DFT results

compound	symmetry	system	measured	method	remark	result
W3Mo	#65	-	-	r²SCAN-L	-	mean density of states in a window of roughly ±0.2 eV centred on E_F 0.476 states/eV per atom; Fermi velocity averaged over the Fermi surface 7.320 10⁵ m/s
MgAuCuSn	#216	-	-	HSE03	without LO-TO splitting	highest Γ-point phonon frequency 199 cm⁻¹
Lu2ZrN2	#166	-	-	rVV10	-	elastic stiffness constant C33 239.0 GPa; elastic stiffness constant C44 10.53 GPa; Poisson's ratio from the Hill-averaged bulk and shear moduli 0.359
MgZn2CdTeSSe2	Pm	-	-	GW (G0W0@HSE06)	-	calculated bandgap energy 2.31 eV
Zr2AgZn6	P6/mmm	-	-	r2SCAN	-	electron-phonon resistivity at 300 K 62.7 μΩ-cm
ZrSnS2Se2	#44	-	-	PBEsol	without LO-TO splitting	highest Γ-point phonon frequency 321 cm⁻¹
Fr3Cs2HBr4	#12	-	-	r2SCAN	doubtful: the cell and its end members may not have kept one structure	excess enthalpy over a mechanical mixture of I4/m Fr5HBr4 and I4/m Cs5HBr4 0.874 meV per atom
zinc-blende mercury selenide	-	-1% strain applied along the [111] axis	unstrained HgSe (tiemannite, F-43m): density 8.239 g/cm³ (X-ray); unstrained HgSe (zinc blende, F-43m): a = 6.07 Å (300 K)	r2SCAN	-	cell length a 6.176 Å; density 7.882 g cm⁻³; average nearest-neighbour interatomic distance 2.674 Å; shortest Hg nearest-neighbour distance 2.674 Å; distance from mercury to the furthest atom in its first coordination sphere 2.675 Å; average strain perpendicular to the loading direction 0.321 %